{"compound": "bixbyite In2O3", "space_group": "Ia-3", "system": "Hf on In's site next to Mg on In's site, charge +1, spin 1/2, on the In site with 6 O at a mean 2.18 Å and the In site with 6 O at a mean 2.19 Å, about C1 symmetry, nucleus: In with 6 O at 2.13 to 2.19 Å, 2.19 Å from the atom with the most spin", "method": "PBEsol on HSE06 geometries", "e²Qq/h of ¹¹⁵In [MHz]": -83.8, "local spin population from Voronoi analysis [electrons]": -0.006}